First-principles data

Task: estimate the LAK on r2SCAN geometries result for an O atom (neighbours Zn at 1.91 Å (which has 4 O), Zn at 1.96 Å (4 O), Zn at 2.01 Å (4 O), Zn at 2.02 Å (4 O); 3.06 Å from the defect) at an O vacancy (charge +1; the missing O was bonded to 4 Zn; nearest metals Zn at 2.0 Å, Zn at 2.0 Å, Zn at 2.1 Å, Zn at 2.2 Å and Zn at 2.8 Å) in gallium zinc oxide (amorphous, 1 Ga per 5 Zn) (remark: not checked against measurements; a learned potential made the glass; it may ionize in a larger cell; this form is never the stable one in HSE06).
Answer: Fermi contact coupling A_iso of ¹⁷O -51.8 MHz, principal value of A(¹⁷O) with the smallest magnitude -45.2 MHz, intermediate-magnitude ¹⁷O A-tensor principal component -45.5 MHz and principal ¹⁷O hyperfine coupling constant of largest magnitude -64.8 MHz

Q: What does r2SCAN give for an O atom (neighbours Zn at 1.86 Å (which has 3 O), Ga at 1.87 Å (4 O), In at 2.27 Å (6 O); 3.2 Å from the defect) at an O vacancy (charge +1; the missing O was bonded to 1 In, 1 Ga and 2 Zn; nearest metals In at 1.8 Å, Zn at 2.4 Å, Zn at 2.4 Å, Ga at 2.7 Å and Zn at 3.4 Å) in amorphous phase of In-Ga-Zn-O with 1:1:2 cation stoichiometry (remark: not checked against measurements; a learned potential made the glass; this form is never the stable one in HSE06)?
A: The Fermi contact coupling A_iso of ¹⁷O is -15.5 MHz, the principal value of A(¹⁷O) with the smallest magnitude is -4.1 MHz, the intermediate-magnitude ¹⁷O A-tensor principal component is -4.3 MHz and the principal ¹⁷O hyperfine coupling constant of largest magnitude is -38.0 MHz.

Q: What does r2SCAN give for an O atom (neighbours Zn at 1.96 Å (which has 3 O), Zn at 2.03 Å (4 O), In at 2.18 Å (6 O), In at 2.37 Å (4 O); 3.49 Å from the defect) at an O vacancy (charge +1; the missing O was bonded to 3 In; nearest metals In at 2.0 Å, In at 2.3 Å, In at 2.4 Å, Ga at 3.3 Å and Ga at 3.7 Å) in low-density amorphous InGaZnO4 (4.75 g/cm³) (remark: not checked against measurements; a learned potential made the glass; this form is never the stable one in HSE06)?
A: The Fermi contact coupling A_iso of ¹⁷O is -62.4 MHz, the principal value of A(¹⁷O) with the smallest magnitude is -48.7 MHz, the intermediate-magnitude ¹⁷O A-tensor principal component is -49.0 MHz and the principal ¹⁷O hyperfine coupling constant of largest magnitude is -89.4 MHz.

Task: estimate the r2SCAN result for an O atom (neighbours Ga at 1.80 Å (which has 4 O), Zn at 1.86 Å (3 O), Zn at 1.91 Å (4 O); 2.9 Å from the defect) at interstitial H (charge 0; as H on metal; nearest metals Zn at 1.7 Å, Zn at 2.8 Å, Ga at 3.2 Å, Ga at 3.3 Å and Ga at 3.4 Å) in gallium zinc oxide (amorphous, 2 Ga per 1 Zn) (remark: a learned potential made the glass; this form is never the stable one in HSE06).
Answer: Fermi contact coupling A_iso of ¹⁷O -6.7 MHz, principal value of A(¹⁷O) with the smallest magnitude 2.4 MHz, intermediate-magnitude ¹⁷O A-tensor principal component 3.0 MHz and principal ¹⁷O hyperfine coupling constant of largest magnitude -25.5 MHz

Q: What does HSE06 on r2SCAN geometries give for an O atom (neighbours Ga at 1.82 Å (which has 3 O), Zn at 1.92 Å (4 O), Zn at 2.04 Å (5 O); 2.93 Å from the defect) at an O vacancy (charge +1; the missing O was bonded to 2 Ga and 2 Zn; nearest metals Zn at 1.7 Å, Ga at 1.8 Å, Ga at 2.2 Å, Zn at 2.9 Å and Ga at 3.6 Å) in gallium zinc oxide (amorphous, 1 Ga per 2 Zn) (remark: not checked against measurements; a learned potential made the glass; this form is never the stable one in HSE06)?
A: The Fermi contact coupling A_iso of ¹⁷O is -36.6 MHz, the principal value of A(¹⁷O) with the smallest magnitude is -22.6 MHz, the intermediate-magnitude ¹⁷O A-tensor principal component is -22.8 MHz and the principal ¹⁷O hyperfine coupling constant of largest magnitude is -64.4 MHz.

Q: What does HSE06 on r2SCAN geometries give for an O atom (neighbours Ga at 1.90 Å (which has 3 O), Zn at 1.93 Å (4 O), Zn at 1.99 Å (4 O), Zn at 2.28 Å (5 O); 2.73 Å from the defect) at an O vacancy (charge +1; the missing O was bonded to 2 Ga and 1 Zn; nearest metals Ga at 1.8 Å, Zn at 2.2 Å, Ga at 2.3 Å, Zn at 3.1 Å and Ga at 3.1 Å) in amorphous phase of In-Ga-Zn-O with 1:3:6 cation stoichiometry (remark: not checked against measurements; a learned potential made the glass; it may ionize in a larger cell; this form is never the stable one in HSE06)?
A: The Fermi contact coupling A_iso of ¹⁷O is -81.0 MHz, the principal value of A(¹⁷O) with the smallest magnitude is -69.0 MHz, the intermediate-magnitude ¹⁷O A-tensor principal component is -70.0 MHz and the principal ¹⁷O hyperfine coupling constant of largest magnitude is -103 MHz.

Q: What does HSE06 on r2SCAN geometries give for an O atom (neighbours Ga at 1.85 Å (which has 4 O), Ga at 1.92 Å (3 O), Ga at 1.92 Å (5 O); 3.23 Å from the defect) at an O vacancy (charge +1; the missing O was bonded to 2 Ga; nearest metals Ga at 1.7 Å, Ga at 1.9 Å, Ga at 3.0 Å, Ga at 3.5 Å and Ga at 3.6 Å) in amorphous Ga2O3 (a-Ga2O3) (remark: not checked against measurements; a learned potential made the glass; this form is never the stable one in HSE06)?
A: The Fermi contact coupling A_iso of ¹⁷O is -64.5 MHz, the principal value of A(¹⁷O) with the smallest magnitude is -52.9 MHz, the intermediate-magnitude ¹⁷O A-tensor principal component is -53.4 MHz and the principal ¹⁷O hyperfine coupling constant of largest magnitude is -87.3 MHz.

Q: What does r2SCAN give for an O atom (neighbours Zn at 2.02 Å (which has 4 O), In at 2.09 Å (6 O), Zn at 2.09 Å (5 O), In at 2.16 Å (5 O); 2.66 Å from the defect) at interstitial H (charge 0; as H on metal; nearest metals Zn at 1.7 Å, In at 2.1 Å, Zn at 3.0 Å, Zn at 3.3 Å and In at 3.4 Å) in indium zinc oxide (amorphous, 2 In per 1 Zn) (remark: a learned potential made the glass; the structure isn't a minimum in HSE06; this form is never the stable one in HSE06)?
A: The Fermi contact coupling A_iso of ¹⁷O is -14.8 MHz, the principal value of A(¹⁷O) with the smallest magnitude is -1.2 MHz, the intermediate-magnitude ¹⁷O A-tensor principal component is -1.5 MHz and the principal ¹⁷O hyperfine coupling constant of largest magnitude is -41.8 MHz.

Q: What does LAK on r2SCAN geometries give for an O atom (neighbours Zn at 1.99 Å (which has 4 O), In at 2.13 Å (4 O), In at 2.26 Å (6 O), In at 2.38 Å (5 O); 2.69 Å from the defect) at interstitial H (charge 0; as H on metal; nearest metals In at 1.9 Å, Ga at 2.5 Å, In at 3.0 Å, Zn at 3.2 Å and In at 3.3 Å) in amorphous phase of In-Ga-Zn-O with 2:1:1 cation stoichiometry (remark: a learned potential made the glass; the structure isn't a minimum in HSE06; this form is never the stable one in HSE06)?
A: The Fermi contact coupling A_iso of ¹⁷O is -26.1 MHz, the principal value of A(¹⁷O) with the smallest magnitude is -0.8 MHz, the intermediate-magnitude ¹⁷O A-tensor principal component is -0.9 MHz and the principal ¹⁷O hyperfine coupling constant of largest magnitude is -76.6 MHz.

Task: estimate the r2SCAN result for an O atom (neighbours Ga at 1.80 Å (which has 4 O), Ga at 1.83 Å (3 O); 2.41 Å from the defect) at an O vacancy (charge +1; the missing O was bonded to 3 Ga; nearest metals Ga at 1.8 Å, Ga at 2.1 Å, Ga at 2.6 Å, Ga at 3.1 Å and Ga at 3.1 Å) in gallium zinc oxide (amorphous, 5 Ga per 1 Zn) (remark: not checked against measurements; a learned potential made the glass; this form is never the stable one in HSE06).
Answer: Fermi contact coupling A_iso of ¹⁷O -68.0 MHz, principal value of A(¹⁷O) with the smallest magnitude -50.0 MHz, intermediate-magnitude ¹⁷O A-tensor principal component -52.0 MHz and principal ¹⁷O hyperfine coupling constant of largest magnitude -104 MHz

Q: What does r2SCAN give for an O atom (neighbours In at 2.10 Å (which has 4 O), In at 2.12 Å (4 O), In at 2.27 Å (6 O), In at 2.36 Å (6 O); 2.73 Å from the defect) at an O vacancy (charge +1; the missing O was bonded to 4 In; nearest metals In at 1.8 Å, In at 2.1 Å, In at 2.2 Å, In at 2.6 Å and In at 3.6 Å) in amorphous In-Ga-Zn oxide (In:Ga:Zn = 4:1:1) (remark: not checked against measurements; a learned potential made the glass; this form is never the stable one in HSE06)?
A: The Fermi contact coupling A_iso of ¹⁷O is -58.4 MHz, the principal value of A(¹⁷O) with the smallest magnitude is -46.0 MHz, the intermediate-magnitude ¹⁷O A-tensor principal component is -46.3 MHz and the principal ¹⁷O hyperfine coupling constant of largest magnitude is -82.8 MHz.

Q: What does r2SCAN give for an O atom (neighbours Ga at 1.85 Å (which has 3 O), Zn at 1.90 Å (3 O), Zn at 1.97 Å (4 O); 3.13 Å from the defect) at an O vacancy (charge +1; the missing O was bonded to 1 Ga and 2 Zn; nearest metals Ga at 1.7 Å, Zn at 2.0 Å, Zn at 2.1 Å, Zn at 3.0 Å and Ga at 3.5 Å) in amorphous In-Ga-Zn oxide (In:Ga:Zn = 2:1:3) (remark: not checked against measurements; a learned potential made the glass; this form is never the stable one in HSE06)?
A: The Fermi contact coupling A_iso of ¹⁷O is -39.1 MHz, the principal value of A(¹⁷O) with the smallest magnitude is -26.9 MHz, the intermediate-magnitude ¹⁷O A-tensor principal component is -27.4 MHz and the principal ¹⁷O hyperfine coupling constant of largest magnitude is -63.1 MHz.

Q: What does r2SCAN give for an O atom (neighbours Ga at 1.84 Å (which has 4 O), Ga at 1.84 Å (4 O), Zn at 2.03 Å (4 O); 2.49 Å from the defect) at interstitial H (charge 0; as H on metal; nearest metals Zn at 1.7 Å, Zn at 1.8 Å, Ga at 3.2 Å, Ga at 3.3 Å and Ga at 3.3 Å) in gallium zinc oxide (amorphous, 1 Ga per 1 Zn) (remark: a learned potential made the glass; the structure isn't a minimum in HSE06; this form is never the stable one in HSE06)?
A: The Fermi contact coupling A_iso of ¹⁷O is -31.6 MHz, the principal value of A(¹⁷O) with the smallest magnitude is -19.7 MHz, the intermediate-magnitude ¹⁷O A-tensor principal component is -19.8 MHz and the principal ¹⁷O hyperfine coupling constant of largest magnitude is -55.4 MHz.

Q: What does r2SCAN give for an O atom (neighbours Zn at 1.95 Å (which has 3 O), Zn at 2.00 Å (4 O), Zn at 2.02 Å (3 O), Zn at 2.06 Å (4 O); 2.53 Å from the defect) at an O vacancy (charge +1; the missing O was bonded to 1 In and 3 Zn; nearest metals Zn at 1.3 Å, Zn at 1.7 Å, Zn at 2.3 Å, In at 2.6 Å and Zn at 3.3 Å) in indium zinc oxide (amorphous, 1 In per 5 Zn) (remark: not checked against measurements; a learned potential made the glass; it may ionize in a larger cell; this form is never the stable one in HSE06)?
A: The Fermi contact coupling A_iso of ¹⁷O is -68.4 MHz, the principal value of A(¹⁷O) with the smallest magnitude is -57.4 MHz, the intermediate-magnitude ¹⁷O A-tensor principal component is -57.9 MHz and the principal ¹⁷O hyperfine coupling constant of largest magnitude is -89.9 MHz.

Task: estimate the r2SCAN result for an O atom (neighbours Ga at 1.86 Å (which has 4 O), In at 2.22 Å (5 O), In at 2.24 Å (6 O); 2.43 Å from the defect) at an O vacancy (charge +1; the missing O was bonded to 2 In and 2 Ga; nearest metals In at 1.8 Å, Ga at 2.0 Å, In at 2.3 Å, Ga at 2.8 Å and Ga at 3.4 Å) in indium gallium oxide (amorphous, 2 In per 1 Ga) (remark: not checked against measurements; a learned potential made the glass; it may ionize in a larger cell; this form is never the stable one in HSE06).
Answer: Fermi contact coupling A_iso of ¹⁷O -80.0 MHz, principal value of A(¹⁷O) with the smallest magnitude -70.0 MHz, intermediate-magnitude ¹⁷O A-tensor principal component -71.0 MHz and principal ¹⁷O hyperfine coupling constant of largest magnitude -100 MHz

Task: estimate the HSE06 on r2SCAN geometries result for an O atom (neighbours Zn at 1.95 Å (which has 4 O), Zn at 1.95 Å (4 O), Zn at 2.02 Å (4 O), In at 2.26 Å (6 O); 2.46 Å from the defect) at an O vacancy holding two H (charge +1; as two H on metals; the missing O was bonded to 2 In and 1 Ga; nearest metals Ga at 1.7 Å, In at 2.1 Å, Zn at 3.1 Å, In at 3.3 Å and Zn at 3.3 Å) in amorphous phase of In-Ga-Zn-O with 5:1:6 cation stoichiometry (remark: a learned potential made the glass; the structure isn't a minimum in HSE06; this form is never the stable one in HSE06).
Answer: Fermi contact coupling A_iso of ¹⁷O -42.1 MHz, principal value of A(¹⁷O) with the smallest magnitude -23.7 MHz, intermediate-magnitude ¹⁷O A-tensor principal component -23.9 MHz and principal ¹⁷O hyperfine coupling constant of largest magnitude -78.6 MHz